crystal	symmetry	method	remark	result
SnGa3Ag12	P4/mmm, tetragonal	HSE12s	doubtful: the k-mesh, or the interpolation on it, may be too coarse	D(E) averaged from about 0.4 eV below to about 0.4 eV above EF 0.305 states/eV per atom
NbHf3N4	C2/c, monoclinic	PBEsol	-	D(E) averaged from about 0.4 eV below to about 0.4 eV above EF 0.310 states/eV per atom
Nb3Co8Al	P3m1	PBEsol	-	D(E) averaged from about 0.4 eV below to about 0.4 eV above EF 1.315 states/eV per atom; spin polarization near EF -6.83 %; maximum spin magnetic moment on a single atom 0.490 μB
AlTlRh4Sc2	P4/mmm, tetragonal	PBEsol	-	D(E) averaged from about 0.4 eV below to about 0.4 eV above EF 0.283 states/eV per atom